Computed values

ScZrSnC [P63mc] by HSE06 → density of states N(E) averaged over approximately EF ± 0.2 eV 0.213 states/eV per atom
Ag2ScSn [P4/mmm] by PBEsol → density of states N(E) averaged over approximately EF ± 0.2 eV 0.592 states/eV per atom, ⟨vF⟩ 5.176 10⁵ m/s, modulus of rigidity (Hill average) 35.94 GPa, VRH-averaged elastic modulus E 95.58 GPa, elastic stiffness coefficient c11 130.0 GPa, elastic stiffness coefficient c12 83.79 GPa
NbTi2Mo5 [No. 139] by rev-vdW-DF2 → density of states N(E) averaged over approximately EF ± 0.2 eV 1.011 states/eV per atom
hcp iridium [No. 194] by r2SCAN → density of states N(E) averaged over approximately EF ± 0.2 eV 1.133 states/eV per atom, ⟨vF⟩ 5.482 10⁵ m/s
TiPTe [No. 71], at the lattice parameters of TiPSe by HSE06 → density of states N(E) averaged over approximately EF ± 0.2 eV 0.074 states/eV per atom
BaHgGa2Al [No. 119] by optPBE-vdW → density of states N(E) averaged over approximately EF ± 0.2 eV 0.370 states/eV per atom
CaCr2As2 [No. 164] by r2SCAN (remark: not the ground state) → density of states N(E) averaged over approximately EF ± 0.2 eV 0.276 states/eV per atom, electron spin polarization in an energy window around EF 98.63 %, largest single-site spin moment (m_max) 3.726 μB
ScSi2 [I41/amd] by LDA → density of states N(E) averaged over approximately EF ± 0.2 eV 0.404 states/eV per atom